DFT results

TiWO₄ (Cmmm), biaxial ε∥ = +2.4%, (001) plane
functional: DFT (PBE)
lattice constant a: 6.836 Å
lattice constant b: 7.083 Å
lattice constant c: 2.818 Å
density: 7.198 g/cm³
mean distance to the nearest neighbour: 2.010 Å
shortest distance from W to its first shell of neighbours: 1.996 Å